First-principles data

BaCdPF (P4/nmm)
functional: revPBE+SOC
calculated band gap: 1.2 eV